DFT results

Within HISS, a C substitutional on O in monoclinic HfO2 (P21/c, monoclinic) (on the O site with 3 Hf neighbours at a mean 2.08 Å, net spin 1 μB at charge +3 and 0 μB at charge +2) (remark: it has rearranged away from the named sites; one charge is never the lowest (negative U); the spin is unsure; such values missed their lab check) is found to have a vertical emission energy if radiative (electron capture at charge +3) of 1.78 eV and a vertical photoionization energy (electron release from charge +2) of 4.25 eV.